First-principles data

Q: What does r2SCAN give for P substituting for Hf in amorphous Hf<sub>41</sub>Si<sub>11</sub>N<sub>48</sub> (sample mean, one value per site) (remark: not checked against measurements; a learned potential made the glass; other atoms move most in some hops; sites were chosen for an easy hop of the host's atom)?
A: The jump barrier into an adjacent hafnium vacancy is 1.52 eV.